Pd substituting for Rh in CrRh (P4/mmm) (1 in 16) was studied in HSE06 hybrid DFT, where its substitution energy equals 0.5 eV.

Within DFT-LDA, substitutional silicon on the sulfur site in 1T-TiS2 (P-3m1) (1 in 18) is found to have a substitution energy of 3.0 eV.

Substitutional vanadium on the chromium site in Al2CuCr (P4/mmm) (1 in 8) was studied in HSE06 hybrid DFT (remark: doubtful), where its substitution energy equals -0.8 eV.

Within r2SCAN+SOC, Cu substituting for Ag in Au3Ag (Cmmm) (1 in 8) (remark: doubtful: it includes the strain energy of another functional's geometry) is found to have a substitution energy of 0.2 eV.

Within HSE06 hybrid DFT, substitutional ruthenium on the niobium site in Nb2O5 (P-1) (1 in 8) is found to have a substitution energy of 7.3 eV.

Within GGA-PBEsol, substitutional cadmium on the copper site in SnCu2MgSe4 (Pmn21) (1 in 8) is found to have a substitution energy of 0.0 eV.

Substitutional titanium on the chromium site (6-fold site) in eta-Cr3Nb3C (1 in 12) was studied in GGA-PBEsol, where its substitution energy equals 0.1 eV.

Within HSE06 hybrid DFT, Pd substituting for Fe (4-fold site) in Fe5B2Si (Fmmm) (1 in 20) (remark: doubtful) is found to have a substitution energy of 0.9 eV.